Q: What does ωB97M-V/SMD//B3LYP-D4 with no outer waters give for the aqueous conversion of [As(C3H2O4)(OH)4]⁻ (trigonal bipyramidal, singlet, ligand bound by 1 carboxyl O) to [AsO2(C3H3O4)(OH)]⁻ (tetrahedral, singlet, ligand bound by 1 carboxyl O, protonated at carboxyl O) (balanced by liquid water; ligand, in any protonation state: malonate) (remark: not checked against measurements)?
A: The ΔG°(25 °C) is 7.6 kJ mol⁻¹.

Task: estimate the DFT-r2SCAN result for interstitial H in amorphous InGaZnO4 of low density (5.24 g/cm³) (charge +1, as a hydroxyl whose O is bonded to Zn at 2.05 Å, In at 2.23 Å, In at 2.23 Å, with the next O 2.27 Å from H) (remark: a learned potential made the glass; this method's wavenumbers just missed their lab check).
Answer: harmonic O-H stretching frequency 3624 cm-1, length of the O–H bond 0.972 angstrom and Q_B(H) 0.59 e

Task: estimate the RPBE on r2SCAN+rVV10 geometries result for a short-circuited metal-insulator-metal stack (metal: Al(111), insulator: wurtzite Al0.67Sc0.33N(0001)) (8 cation planes thick, ordered alloy with zigzag chains of the rarer cation, fcc Al strained to fit the film, abrupt single-domain model, with 1/3 N added for each outermost cation at its top interface, polarized away from the top interface) (remark: not checked against measurements; an electrode reconstructed; an electrode reconstructed in the reference capacitor; includes any change in the interface's reconstruction).
Answer: ΔE vs. the stoichiometric interface (ref. N2, 0 K, uncorrected) -1.95 eV per N added

Q: What does ωB97M-V without VV10//ωB97X-D3(BJ) give for gaseous NiBr (name: nickel monobromide)?
A: The molecular dipole moment is 4.94 D.

Q: What does r2SCAN+rVV10//rev-vdW-DF2 give for the elementary step CHCHCCHC* + * → CCHCCHC* + H* on Rh(111) (remark: the same calculation in rev-vdW-DF2 missed its lab check; the slab's lower magnetic state isn't used)?
A: The activation energy (E_a) relative to the adsorbed reactant state is 0.78 eV.

Q: What does B2GP-PLYP-D3(BJ)//ωB97X-D3(BJ) give for the gas-phase dissociation MoO(Me-amd)2 → MoO(Me-amd) + Me-amd (Me-amd: N,N'-dimethylacetamidinato) (remark: not checked against measurements)?
A: The bond dissociation energy at 0 K is 4.95 eV.

Task: estimate the r2SCAN+rVV10 result for SiH2I2/β-Si3N4(0001) with 6.0 F nm⁻² and 6.0 NH nm⁻² (associative (non-dissociative) adsorption at 0.67 nm⁻²).
Answer: d_min(I_ads···H_surf), nonbonded 3.12 angstrom, largest change in d(I–Si) from the free to the adsorbed molecule 0.010 angstrom and largest change in d(Si–H) from the free to the adsorbed molecule -0.008 angstrom

Task: estimate the r2SCAN ΔSCF on r2SCAN+rVV10 geometries result for a surface Zn atom (bonded to 3 O, and to O of the adsorbate; 1.3 Å below the adsorbate-free surface's top heavy atom; Zn-O 1.96 to 2.00 Å, Zn-adsorbate O 1.93 Å) beside intact adsorbed acetic acid on (0001) face of wurtzite-structure ZnO after hydroxylation, carrying 5.6 OH bridges per nm² (coverage = 0.92/nm2) (remark: the slab has an unscreened polarization field; at best metastable, as a reacted form is lower; a bond of the surface opens).
Answer: relaxation contribution to the Zn 2p3/2 chemical shift with respect to the substrate peak 0.16 eV

Task: estimate the DFT-PBEsol result for cubic BeRh (#221).
Answer: unit-cell parameter a 2.7529 angstrom
Experiment gives BeRh (Pm-3m) a = 2.74 Å (B2).

Task: estimate the DFT-r2SCAN result for the 10 O atoms (those within 4 Å of the defect) at an O vacancy holding one H (charge +1; as H on metal; the missing O was bonded to 2 Ga and 1 Zn; nearest metals Ga at 1.7 Å, Zn at 1.8 Å, Ga at 3.0 Å, Zn at 3.5 Å and Zn at 3.5 Å) in amorphous Ga-Zn-O with Ga:Zn = 1:5 (remark: not checked against measurements; a learned potential made the glass; includes a lasting rearrangement of the glass; without the cell's charged background, about 0.2 eV higher per unit of positive charge).
Answer: mean O 1s ΔBE (initial state, same atoms, defective minus defect-free) -0.10 eV

Task: estimate the r2SCAN+rVV10 result for wurtzite AlN with charge-compensating vacancies on 4.17% of cation sites and 4.17% of N sites (no applied stress or strain, modeled with an Al46N46 cell) (remark: this method missed its lab check).
Answer: ion-clamped dielectric constant perpendicular to c 4.19 and high-frequency relative permittivity ε_∞ along c 4.33

Q: What does DFT-r2SCAN give for oxygen interstitial (O_i) in amorphous In-Zn oxide with In:Zn = 2:1 (at a site where it rests at charge 0 as a peroxide ion, with O bonded to In at 2.20 Å, In at 2.26 Å, and O bonded to In at 2.18 Å, In at 2.26 Å, In at 2.31 Å, Fermi level at the conduction band minimum, against ½O2) (remark: a learned potential made the glass; not checked against measurements, and a related check on crystals missed; a single hole may be bound too weakly; one site in one model)?
A: The formation energy in charge state -1 is 0.38 eV.

Q: What does ωB97X-D3(BJ) give for gaseous SnMe2(NH2)2⁺ (doublet, cation of: diamidodimethyltin)?
A: The Sn partial atomic charge (Hirshfeld) is 0.74 e, the net Hirshfeld charge of each methyl (CH3) ligand is 0.03 e, the Hirshfeld charge on each NH2 ligand is 0.10 e, the Hirshfeld spin population on the Sn atom is 0.01, the Hirshfeld spin population per CH3 ligand is 0 and the integrated Hirshfeld spin density on each amido ligand is 0.49.

Task: estimate the LAK + a wind-force scattering model result for the migration of a lattice Si atom into a neighboring V_Si site in orthorhombic TiSi2 (#70) (d = 2.79 Å, Δr = (0.5, -0.18, 0) in fractional coordinates, a < b < c setting) (remark: the same calculation in r2SCAN missed its lab check; its sign is often wrong in transition metals).
Answer: electromigration wind-force coefficient K, Z*_wind × ρ, with j parallel to the jump vector (negative = force in the direction of electron flow) -274 micro-ohm cm

Q: What does DFT-HSE06 give for V_O defect in the interface region of a-HfO2 on a-In2O3 (6.5 Å into the amorphous In2O3 from interface 1, total charge 0, reaction: the O vacancy + H2 → 2 H on its cations) (remark: one path at one site in one model; an end point may not be fully relaxed; more than one step, with one saddle converged; the path dips below its end; not checked against measurements)?
A: The backward barrier is 0.79 eV.

Task: estimate the r2SCAN ΔSCF result for the S_O–Va_Si pair in quartz (SiO2) (#154) (charge -2, atom: O with 1 Si at 1.62 Å and 1 S at 1.71 Å, 1.4 Å from the defect) (remark: such values missed their lab check).
Answer: O 1s core-level shift relative to the perfect crystal -2.24 eV, initial-state term of ΔE_B(O 1s) (defective minus perfect crystal) -1.49 eV and ΔE_B(O 1s) due to final-state effects (vs. the pristine host) -0.75 eV

Q: What does rev-vdW-DF2 give for the reaction CH3C(CH)CH2* → CH3C(CH)CH* + H* on Al/Ni-terminated NiAl(110) (remark: not checked against measurements)?
A: The ΔE of reaction with adsorbates at infinite separation is 0.04 eV.

Q: What does ωB97X-D3(BJ) give for the reactant complex of the gas-phase ligand exchange Ta(CH3)3Cl2 + BH3 → TaH(CH3)3Cl + BH2Cl (singlet)?
A: The Mayer bond order of the additional C–B bond between the two reactants is 0.99 and the Hirshfeld partial charge summed over the first reactant's atoms is 0.10 e.

Q: What does transition-state theory on rev-vdW-DF2//r2SCAN+rVV10 give for the reaction [C6H5N]H* + MoO2Br2 → [C6H5N]MoO2Br* + HBr at a full inhibitor layer of aniline (bound by aniline + OH* → C6H6N* + H2O; 4.5 per nm²), less one molecule per cell, on a-Al2O3 with an OH site density of 7.2 sites/nm² (in-plane cell area 1.11 nm², pressure of the gas 10 Pa) (remark: not checked against measurements; one patch of a glass that a learned potential made; the slab has a lower form; with estimated vibrations)?
A: The Arrhenius activation energy E_a with the adsorbed state as initial state, T = 400 °C is 1.05 eV, the lg(k/s⁻¹) for the reaction starting from the adsorbed state, 400 °C is 5.4, the log10(k_−1/s⁻¹) for the reverse step at 400 °C is 9.3 and the log10 of the probability of reaction per gas-surface collision at 400 °C is -8.9.

Task: estimate the r2SCAN+rVV10//rev-vdW-DF2 result for CO overlayer on δ-Ni2Si(100) with Ni termination (Miller indices for b < a < c) (surface cell area 1.05 nm²) (remark: not checked against measurements; the surface itself rearranges; a forced packing, past saturation).
Answer: average E_ads at 13.4 adsorbates/nm², negative for exothermic adsorption -1.01 eV and average E_ads at 14.3 adsorbates/nm², negative for exothermic adsorption -0.91 eV

Q: What does PBE0-D3(BJ) give for gaseous AlCl2(dmp) (dmp: 3-dimethylaminopropyl)?
A: The interatomic distance between the central aluminum atom and the chlorine atom of the ligand is 2.137 angstrom, the interatomic distance between the central aluminum atom and the carbon atom of the ligand is 1.965 angstrom, the interatomic distance between the central aluminum atom and the nitrogen atom of the ligand is 2.034 angstrom, the q_IAO of the central Al is 0.97 e and the Bader charge of the central Al atom is 2.39 e.

Task: estimate the r2SCAN+rVV10 result for HfI4 adsorbed on a full inhibitor layer of acetic acid (bound by AcOH → C2H3O2* + ½ H2; 7.6 per nm²), less one molecule per cell, on bare (0001) face of ruthenium (1.57 nm² supercell).
Answer: smallest separation between an I atom of the molecule and an H atom of an inhibitor 3.24 angstrom, precursor Hf height above the top non-hydrogen atom of the undisturbed layer 4.0 angstrom and Bader charge of the adsorbate -0.05 e

Task: estimate the DFT-HSE06 result for B2 CdSc (#221) (crystal structure from r2SCAN).
Answer: G/A (ballistic) across (001) 0.543 ×10¹⁵ S/m², G/A (ballistic) across (110) 0.635 ×10¹⁵ S/m² and G/A (ballistic) across (111) 0.670 ×10¹⁵ S/m²

Task: estimate the DFT-HSE06 result for Zr-doped m-HfO2 (P21/c, 75% of cation sites) with layer-by-layer dopant filling of adjacent cation planes normal to the polar phase's c axis (no applied stress or strain, modeled with a Zr24Hf8O64 cell) (remark: not checked against measurements).
Answer: average ion-clamped dielectric constant ε_∞ 4.45

Task: estimate the DFT-PBEsol result for cubic Ir (#225) (uniaxial strain ⊥ (110), zero transverse strain) (remark: past the first instability in r2SCAN).
Answer: true stress at 12% tensile strain 45.7 GPa, true stress at 15% tensile strain 48.0 GPa, true stress at 18% tensile strain 48.0 GPa and true stress at 21% tensile strain 46.7 GPa

Q: What does DFT-HSE06 give for V_O + S near the interface of a-Al2O3 on a-InGaZnO4 (in the amorphous InGaZnO4, 6.4 Å away from interface 1) (remark: one site in one model; its depth differs with its charge)?
A: The total spin magnetic moment (q = +2) is 0.00 μB, the shortest bond distance from the S atom, to a neighbouring O, charge state +2 is 1.627 angstrom and the q_IAO(S), charge state +2 is -0.01 e.

Task: estimate the RPBE on r2SCAN+rVV10 geometries result for one Re atom on free-standing graphene with a six-atom hole (one ring) whose 6 rim atoms each carry one F (remark: the same calculation in r2SCAN+rVV10 missed its lab check; a second code binds it more weakly).
Answer: saddle-point energy for permeation relative to the free atom 1.08 eV

Task: estimate the r2SCAN+rVV10 result for monoclinic (P21/c) HfO2 with Ti on 6.25% of the cation sites (clamped to the polar phase's (111) plane at +3% biaxial strain, in its own lowest orientation, one quasi-random Hf30Ti2O64 cell).
Answer: ECN of Ti 6.0, average bond distance of Ti to its bonded neighbors 2.023 angstrom, ECN of Hf 6.7, average bond distance of Hf to its bonded neighbors 2.126 angstrom, ECN of O 3.4 and average bond distance of O to its bonded neighbors 2.117 angstrom

Q: What does DFT-HSE06 give for a vacancy of Si in diamond cubic Si (Fd-3m) (in its lowest form at each charge)?
A: The shift of the defect formation energy on -1.5% hydrostatic volume change, q = +2, Fermi level pinned at the valence band maximum is -48 meV, the shift of the defect formation energy on +1.5% hydrostatic volume change, q = +2, Fermi level pinned at the valence band maximum is 20 meV, the formation energy relative to the unstrained crystal at -2% biaxial strain in the (001) plane, most stable orientation, defect charge +2, Fermi energy at the valence band edge is 32 meV and the strain-induced shift in formation energy for the lowest-energy defect orientation, uniaxial stress along [110], +1% strain, q = +2, E_F = E_VBM is 78 meV.

Task: estimate the DFT-r2SCAN result for Na and Al co-doped wurtzite ZnO (8.33% and 8.33% of cation sites, respectively) (σ = 0, single SQS configuration, Zn40Na4Al4O48) (remark: not checked against measurements).
Answer: static dielectric constant perpendicular to c at fixed strain 8.78 and static dielectric constant along c at fixed strain 9.61

Task: estimate the scalar-relativistic Hartree-Fock result for an isolated pair of neutral F and In atoms (lowest electronic state found, relative to the separate atoms) (remark: not checked against measurements).
Answer: pair potential V(r) at r = 0.5 Å 887.8 eV, pair potential V(r) at r = 0.6 Å 496.6 eV, pair potential V(r) at r = 0.7 Å 292.8 eV, pair potential V(r) at r = 0.8 Å 179.6 eV, pair potential V(r) at r = 0.9 Å 113.8 eV and pair potential V(r) at r = 1 Å 73.60 eV

Task: estimate the ωB97X-D3(BJ) result for gaseous Al(OEt) (name: ethoxoaluminium).
Answer: zero-point vibrational energy 1.919 eV